Simulation summary

We ran DD-PBE0 on low-density amorphous InGaZnO4 (mass density 5.53 g/cm³) containing an O_i defect (at a site where it rests at charge 0 as a peroxide ion, with O bonded to Zn at 1.89 Å, In at 2.10 Å, and O bonded to Ga at 1.88 Å, Zn at 2.13 Å) (remark: a learned potential made the glass; not checked against measurements, and a related check on crystals missed; a single hole may be bound too weakly; one site in one model) and found that its acceptor level (−1/0) below Ec is 1.25 eV and its acceptor level (−1/0) above Ev is 2.27 eV. We ran r2SCAN+rVV10 on the reaction Si-C + HCl → Si-Cl + H-C of one molecule with one Si-C bond in a-SiC:H (42 at.% H, Si40C44H60) (at one 1.92 Å bond picked as typical, with the attacked Si bonded to 4 C, and the leaving C to 2 H and 2 Si at angles of 103°, 109° and 120° to the bond) (remark: this method missed its lab check on reaction energies; the glass is a bond-switching model) and found that its ΔrG at 25 °C and gas partial pressures of 1 bar each is 2.33 eV, its ΔrG at 400 °C and gas partial pressures of 1 bar each is 2.95 eV and its ΔrG at 900 °C and gas partial pressures of 1 bar each is 3.76 eV. We ran ωB97M-V//ωB97X-D3(BJ) on the gas-phase protolysis Co(EtCp)2 + HCOOH → Co(EtCp)(HCOO) + EtCpH (EtCpH: 1-ethylcyclopentadiene) (remark: this method missed its lab check on transition metals' reaction enthalpies; a ground state's spin is unsure) and found that its ΔrH(298 K) is 15.2 kJ mol⁻¹, its ΔGr at 1 bar and 100 °C is -2.8 kJ mol⁻¹, its ΔGr at 1 bar and 200 °C is -6.7 kJ mol⁻¹, its ΔGr at 1 bar and 300 °C is -10.4 kJ mol⁻¹ and its ΔGr at 1 bar and 400 °C is -13.9 kJ mol⁻¹. When the aqueous cleavage of the Si-O bond of Si(OH)F2-OH by HF with H3O⁺ (3 further explicit waters, etchant at 1 mol/L, its parts already together, associative path) is calculated with ωB97M-V/C-PCM//B3LYP-D4 (remark: this method missed its lab check), the ΔG at 25 °C from the separated reactants to the first transition state (Si–F bond formation with hydrogen transfer) is 54.2 kJ mol⁻¹, the ΔG of the first intermediate (adduct) vs. separated reactants at 25 °C is 39.1 kJ mol⁻¹ and the relative free energy at 25 °C of the adduct formed as the second intermediate, with the sum of the isolated reactants set to zero is 11.6 kJ mol⁻¹. We ran rev-vdW-DF2 on H2(ads) → 2 H(ads) on Al-terminated Al3Ta(110), Al precoverage 17.2 nm⁻² (1.4 nm² cell) (remark: this method missed its lab check on clean surfaces' barriers) and found that its reverse reaction barrier with respect to separately adsorbed products is 1.07 eV, its Ea,app (from the gas-phase reactant) is 1.10 eV and its transition-state energy relative to that on the clean surface, both referenced to the gas phase is 0.16 eV. When an O atom (bonded to 2 In and 4 Zn at 2.13 to 2.35 Å) in amorphous 5:1:6 indium-gallium-zinc oxide (defect-free, quenched sample 7) is calculated with LAK on r2SCAN geometries (remark: such values missed their lab check; a learned potential made the glass), the NQCC C_Q for ¹⁷O is 2.02 MHz. When an O atom (bonded to 1 In, 1 Ga and 1 Zn; 3.98 Å from the defect) at an O vacancy holding two H (charge 0; as two H on metals; the missing O was bonded to 2 In, 1 Ga and 1 Zn; nearest metals Zn at 1.7 Å, Ga at 2.0 Å, In at 2.8 Å, In at 2.8 Å and In at 3.2 Å) in amorphous 3:2:1 indium-gallium-zinc oxide is calculated with HSE06 on r2SCAN geometries (remark: such values missed their lab check; a learned potential made the glass; includes a lasting rearrangement of the glass), the NQCC C_Q for ¹⁷O is 5.67 MHz. When Tc on Ga's site in wurtzite GaN (charge +2, spin 1, about C3v symmetry, nucleus: Ga with 4 N at 1.92 to 2.02 Å, 3.24 Å from the atom with the most spin, mean of 6 alike) is calculated with DD-PBE0 on HSE06 geometries, the ⁶⁹Ga quadrupolar coupling constant CQ is 28.3 MHz and the Voronoi atomic spin population ρ is 0.013 electrons.